Simulation summary

| Formula | Theory | Remark | Result |
|---|---|---|---|
| formation of cyclo[CCH<sub>2</sub>CH<sub>2</sub>CCHCH<sub>2</sub>CH<sub>2</sub>CH]* and H* from cyclo[CCH<sub>2</sub>CH<sub>2</sub>CHCHCH<sub>2</sub>CH<sub>2</sub>CH]* on the Ir(211) facet | r2SCAN+rVV10//rev-vdW-DF2 | the same calculation in rev-vdW-DF2 missed its lab check | forward activation barrier from the adsorbed reactant 0.33 eV |
| the reaction HCO* → CH* + O* on Si-terminated CoSi2(111) | rev-vdW-DF2 | this method missed its lab check | forward activation barrier from the adsorbed reactant 1.02 eV |
| the reaction SiBr2Cl2* → SiBr2Cl* + Cl* on Si-terminated hexagonal MoSi2(10-11) | optB88-vdW//rev-vdW-DF2 | the same calculation in rev-vdW-DF2 missed its lab check | forward activation barrier from the adsorbed reactant 0.81 eV; TS energy vs. gas-phase reactant 0.19 eV |
| PF<sub>2</sub>O* dissociation to PF<sub>2</sub>* + O* at the (0001) surface of ruthenium | optB88-vdW//rev-vdW-DF2 | the same calculation in rev-vdW-DF2 missed its lab check | forward activation barrier from the adsorbed reactant 1.16 eV |
| elementary step Rh(cyclo[CH<sub>2</sub>CH<sub>2</sub>CHCHCH<sub>2</sub>CHCHCH])(ads) → Rh(ads) + cyclo[CH<sub>2</sub>CH<sub>2</sub>CHCHCH<sub>2</sub>CHCHCH](ads) on the Rh(211) surface | RPBE//rev-vdW-DF2 | the barrier may be too low, as DFT didn't follow the whole path; DFT didn't follow the whole path | forward activation barrier from the adsorbed reactant 0.84 eV |
| surface reaction NH<sub>2</sub>N(ads) → NH<sub>2</sub>(ads) + N(ads) on ε-TaN(10-11) with N termination | optB88-vdW//rev-vdW-DF2 | the same calculation in rev-vdW-DF2 missed its lab check | forward activation barrier from the adsorbed reactant 0.36 eV |
| reaction Mo(N(CH3)2)4* → Mo(CH3NCH2)(N(CH3)2)3* + H* on Mo(321) | r2SCAN+rVV10//rev-vdW-DF2 | the same calculation in rev-vdW-DF2 missed its lab check; the barrier may be far too high, as the path may not begin at the reactant's lowest pose | forward activation barrier from the adsorbed reactant 0.54 eV; TS energy vs. gas-phase reactant -4.27 eV |
| the reaction TiH(N(CH3)2)2Cl* → Ti(N(CH3)2)2Cl* + H* on Al-terminated Al3Ti(110) | rev-vdW-DF2 | this method missed its lab check | forward activation barrier from the adsorbed reactant 0.79 eV |
| reaction cyclo[C(CHCH)CHCHCHCH]* → cyclo[C(CHC)CHCHCHCH]* + H* on Al-terminated RuAl(100) | rev-vdW-DF2 | this method missed its lab check | forward activation barrier from the adsorbed reactant 1.01 eV |
| NH<sub>3</sub>(a) → NH<sub>2</sub>(a) + H(a) on the Si-terminated (10-12) face of NbSi<sub>2</sub> | r2SCAN+rVV10//rev-vdW-DF2 | the same calculation in rev-vdW-DF2 missed its lab check | forward activation barrier from the adsorbed reactant 1.02 eV; TS energy vs. gas-phase reactant 0.04 eV |
| AlH<sub>2</sub>Cl(a) → AlH<sub>2</sub>(a) + Cl(a) on the Al-terminated (110) face of Al<sub>3</sub>Ta | r2SCAN+rVV10//rev-vdW-DF2 | the same calculation in rev-vdW-DF2 missed its lab check; the top lies below the separated reactants or products | forward activation barrier from the adsorbed reactant 0.64 eV; TS energy vs. gas-phase reactant -1.75 eV |
| dissociation of adsorbed CH<sub>3</sub>CH<sub>2</sub>CH into CH<sub>3</sub>CH<sub>2</sub>C* and H* on Si-terminated C54 TiSi<sub>2</sub>(111) | RPBE//rev-vdW-DF2 | - | forward activation barrier from the adsorbed reactant 0.65 eV |
| Al(CH<sub>3</sub>)Cl<sub>2</sub>* dissociation to Al(CH<sub>3</sub>)Cl* + Cl* at the (111) surface of copper | r2SCAN+rVV10//rev-vdW-DF2 | the same calculation in rev-vdW-DF2 missed its lab check | forward activation barrier from the adsorbed reactant 0.25 eV; TS energy vs. gas-phase reactant -1.35 eV |
| the reaction CH3CHCH2N(CH3)CH3* → CH3N(CH3)CH2CHCH2* + H* on Al-terminated θ-CuAl2(001) | rev-vdW-DF2 | this method missed its lab check | forward activation barrier from the adsorbed reactant 1.50 eV |
| SiClF* → SiCl* + F* on Ru/Si-terminated RuSi(110) with the CsCl structure | rev-vdW-DF2 | this method missed its lab check | forward activation barrier from the adsorbed reactant 0.76 eV |